Calculated properties

SrCaHgAs2 (Cmc21) / HSE / computed E_gap 0.78 eV
C9H14GdN3O10 (P-1) / r2SCAN+rVV10 / total magnetic moment per atom 0.19 Bohr magnetons per atom
K2ThSnTe4 (P2/m) / r2SCAN+rVV10 shifted to the HSE06 gap / refractive index at 589 nm approximately along c* 2.84 / nb(589 nm) 3.66 / index of refraction at 3° to the a-axis for a wavelength of 589 nm 3.94
Rb6AuH3Cl2 (C2/m) / r2SCAN+rVV10 / electron effective mass along [010] 0.27 mₑ / me*[001] 0.99 mₑ
LuRhPo (F-43m) / r²SCAN / solar-weighted absorptance of an optically thick sample 60 % / visible transmittance T_vis at a film thickness of 10 nm 33 % / mean interband ε″ (800–2500 nm) 9.1
Sc-Ir-Zn compound Sc4Ir5Zn (P4/mmm) / r²SCAN / ε2^inter(3 eV) 8.6 / ε2^inter(5 eV) 18
RbAlS3 (rubidium aluminum sulfide) (Cc) / r2SCAN+rVV10 / C11 21.7 GPa / C12 15.9 GPa / C13 11.3 GPa / C22 31.7 GPa / C23 11.4 GPa / C33 64.5 GPa
Sc4O (scandium oxide) (Cmce) / r²SCAN / cell volume per atom 19.4 Å³/atom